{"formula": "Ge2SO3", "sg": "Cm", "xc": "HSE", "remark": "doubtful: it includes the strain energy of another functional's geometry", "energy of mixing from GeS2 and GeO2 in the P63mc structure [meV/atom]": 122.8}
{"formula": "GeSO", "sg": "Cm", "xc": "HSE", "remark": "doubtful: it includes the strain energy of another functional's geometry", "energy of mixing from GeS2 and GeO2 in the P63mc structure [meV/atom]": 121.4}